Calculated properties

Within PET-MAD-S 1.6 (machine-learned potential), In5P2As3 in C2 is found to have a ΘD (elastic) of 247.7 K. Co6 Fe3 Ni2 Pd4 in Cm was studied in MACE-MPA-0 (machine-learned potential), where its ΘD (elastic) equals 398.1 K.